First-principles data

ZnCr2Se2S2 in F-43m by DFT-r2SCAN → S 3p orbital occupancy per atom 4.9, barycentre of the filled part of the S 3p band referenced to the valence band edge Ev -3.08 eV
AgMo6S8 in R-3 by DFT-r2SCAN → Ag 4d orbital occupancy per atom 9.8, centre of gravity of the occupied Ag 4d states with respect to the Fermi energy -3.75 eV, Mo 4d orbital occupancy per atom 5.2, centre of gravity of the occupied Mo 4d states with respect to the Fermi energy -2.83 eV, S 3p orbital occupancy per atom 4.4, centre of gravity of the occupied S 3p states with respect to the Fermi energy -4.01 eV
TiPt8 in I4/mmm by DFT-r2SCAN → Ti 3d orbital occupancy per atom 2.7, centre of gravity of the occupied Ti 3d states with respect to the Fermi energy -3.09 eV, Pt 5d orbital occupancy per atom 8.9, centre of gravity of the occupied Pt 5d states with respect to the Fermi energy -3.58 eV
CaPd2Sb2 in P4/nmm by DFT-r2SCAN → Pd 4d orbital occupancy per atom 9.4, centre of gravity of the occupied Pd 4d states with respect to the Fermi energy -3.39 eV, Sb 5s orbital occupancy per atom 1.7, centre of gravity of the occupied Sb 5s states with respect to the Fermi energy -9.67 eV, Sb 5p orbital occupancy per atom 3.7, centre of gravity of the occupied Sb 5p states with respect to the Fermi energy -3.43 eV
Rb2MnCl4F2 in I4/mmm by r²SCAN+U+rVV10 → F 2p orbital occupancy per atom 5.6, barycentre of the filled part of the F 2p band referenced to the valence band edge Ev -3.14 eV
CeAg2HgCl8 in P2/m by r²SCAN+rVV10 → Ag 4d orbital occupancy per atom 9.9, barycentre of the filled part of the Ag 4d band referenced to the valence band edge Ev -1.76 eV, Ce 5d orbital occupancy per atom 1.9, Ce 4f orbital occupancy per atom 1.0, barycentre of the filled part of the Ce 4f band referenced to the valence band edge Ev -1.45 eV, Hg 5d orbital occupancy per atom 9.9
La8ZnIn3 in Cmc21 by DFT-r2SCAN → In 5s orbital occupancy per atom 1.2, centre of gravity of the occupied In 5s states with respect to the Fermi energy -5.33 eV, In 5p orbital occupancy per atom 2.2, centre of gravity of the occupied In 5p states with respect to the Fermi energy -1.35 eV
MnOF in Pm by r²SCAN+U → Mn 3d orbital occupancy per atom 4.9, centre of gravity of the occupied Mn 3d states with respect to the Fermi energy -4.17 eV, O 2p orbital occupancy per atom 5.0, centre of gravity of the occupied O 2p states with respect to the Fermi energy -3.82 eV, F 2p orbital occupancy per atom 5.7, centre of gravity of the occupied F 2p states with respect to the Fermi energy -5.61 eV
Mg2RhAg in P4/mmm by DFT-r2SCAN → Rh 4d orbital occupancy per atom 8.9, centre of gravity of the occupied Rh 4d states with respect to the Fermi energy -2.06 eV, Ag 4d orbital occupancy per atom 9.9, centre of gravity of the occupied Ag 4d states with respect to the Fermi energy -5.71 eV
Lu2WO6 in C2/c by DFT-r2SCAN → O 2p orbital occupancy per atom 4.9, barycentre of the filled part of the O 2p band referenced to the valence band edge Ev -3.15 eV
YAgSnSe3 in Cmcm by DFT-r2SCAN → Ag 4d orbital occupancy per atom 9.7, barycentre of the filled part of the Ag 4d band referenced to the valence band edge Ev -4.20 eV, Y 4d orbital occupancy per atom 1.8, Sn 5s orbital occupancy per atom 1.9, barycentre of the filled part of the Sn 5s band referenced to the valence band edge Ev -5.91 eV, Sn 5p orbital occupancy per atom 1.5
BaRh5As3 in Cmcm by DFT-r2SCAN → Ba 5p orbital occupancy per atom 6.0, centre of gravity of the occupied Ba 5p states with respect to the Fermi energy -13.37 eV, Rh 4d orbital occupancy per atom 8.3, centre of gravity of the occupied Rh 4d states with respect to the Fermi energy -2.59 eV, As 4s orbital occupancy per atom 1.6, centre of gravity of the occupied As 4s states with respect to the Fermi energy -12.04 eV
K2Cd2SeS2 in C2/m by r²SCAN+rVV10 → K 3p orbital occupancy per atom 6.0, barycentre of the filled part of the K 3p band referenced to the valence band edge Ev -13.82 eV, Cd 4d orbital occupancy per atom 10, barycentre of the filled part of the Cd 4d band referenced to the valence band edge Ev -8.39 eV, Se 4p orbital occupancy per atom 5.3, barycentre of the filled part of the Se 4p band referenced to the valence band edge Ev -1.46 eV
Ca4Bi2Te in I-42d by r²SCAN+rVV10 → Bi 6s orbital occupancy per atom 1.8, barycentre of the filled part of the Bi 6s band referenced to the valence band edge Ev -10.14 eV, Bi 6p orbital occupancy per atom 5.0, barycentre of the filled part of the Bi 6p band referenced to the valence band edge Ev -1.51 eV, Te 5s orbital occupancy per atom 1.9, barycentre of the filled part of the Te 5s band referenced to the valence band edge Ev -11.42 eV
Ca5Rh2Zn5 in C2/m by DFT-r2SCAN → Rh 4d orbital occupancy per atom 9.0, centre of gravity of the occupied Rh 4d states with respect to the Fermi energy -2.00 eV, Zn 3d orbital occupancy per atom 10, centre of gravity of the occupied Zn 3d states with respect to the Fermi energy -7.32 eV
Tl3LaSm2S6 in C2/m by r²SCAN+rVV10 → Sm 5d orbital occupancy per atom 1.8, S 3p orbital occupancy per atom 4.7, barycentre of the filled part of the S 3p band referenced to the valence band edge Ev -2.34 eV